Simulation summary

Task: estimate the r²SCAN+rVV10 result for MgInGaSe4 [I-4].
Answer: ρ_calc 4.72 g cm⁻³, energy above the convex hull of competing phases 3 meV/atom and atomization energy per atom 3.52 eV atom⁻¹

Task: estimate the DFT-r2SCAN result for Li5(B2H7)2(BH4)3 [P21/c].
Answer: ρ_calc 0.73 g cm⁻³, energy above the convex hull of competing phases 30 meV/atom and atomization energy per atom 3.24 eV atom⁻¹

Q: What does DFT-r2SCAN give for intermetallic Cu₉In₅ [P6̄m2, no. 187]?
A: The ρ_calc is 8.62 g cm⁻³, the atomization energy per atom is 3.37 eV atom⁻¹ and the density of states at the Fermi level is 0.321 per eV per atom.

Task: estimate the r²SCAN+rVV10 result for Ta₂SbO₇ [Cc, no. 9].
Answer: ρ_calc 8.16 g cm⁻³, energy above the convex hull of competing phases 16 meV/atom and atomization energy per atom 6.59 eV atom⁻¹

Task: estimate the DFT-r2SCAN result for Li₂ZnGe (lithium zinc germanide) [I4/mmm, no. 139] (spin-paired calculation).
Answer: ρ_calc 4.29 g cm⁻³, atomization energy per atom 2.37 eV atom⁻¹ and density of states at the Fermi level 0.215 per eV per atom
Experimentally, Li2ZnGe (low-temperature β, Li2ZnSi type, P-3m1) has a density of 3.77 g/cm³ (X-ray density, X-ray diffraction).

Task: estimate the r²SCAN+U+rVV10 result for FeBrCl₂ [C2/c, no. 15].
Answer: ρ_calc 3.23 g cm⁻³ and energy above the convex hull of competing phases 69 meV/atom

Q: What does r²SCAN+rVV10 give for Cu₃PdSbSe₅ [Pma2, no. 28]?
A: The ρ_calc is 6.36 g cm⁻³, the energy above the convex hull of competing phases is 11 meV/atom, the atomization energy per atom is 3.57 eV atom⁻¹ and the density of states at the Fermi level is 0.58 per eV per atom.

Task: estimate the DFT-r2SCAN result for CuHfVO₅ (copper hafnium vanadium oxide) [P1, no. 1].
Answer: ρ_calc 7.30 g cm⁻³, energy above the convex hull of competing phases 53 meV/atom and atomization energy per atom 6.22 eV atom⁻¹

Task: estimate the DFT-r2SCAN result for YSi₅ (yttrium silicide) [P1, no. 1].
Answer: ρ_calc 3.08 g cm⁻³, energy above the convex hull of competing phases 50 meV/atom, atomization energy per atom 4.85 eV atom⁻¹ and density of states at the Fermi level 0.14 per eV per atom

Q: What does DFT-r2SCAN give for Ti₄BeN₂ (titanium beryllium nitride) [Cmcm, no. 63]?
A: The ρ_calc is 4.68 g cm⁻³, the energy above the convex hull of competing phases is -6 meV/atom, the atomization energy per atom is 5.87 eV atom⁻¹ and the density of states at the Fermi level is 0.37 per eV per atom.

Task: estimate the DFT-r2SCAN result for W₂MoN₅ (tungsten molybdenum nitride) [Cm, no. 8].
Answer: ρ_calc 11.05 g cm⁻³ and atomization energy per atom 6.13 eV atom⁻¹

Task: estimate the r²SCAN+rVV10 result for NiCoTe3 [Imma].
Answer: ρ_calc 7.58 g cm⁻³, energy above the convex hull of competing phases 11 meV/atom, atomization energy per atom 3.69 eV atom⁻¹ and density of states at the Fermi level 0.40 per eV per atom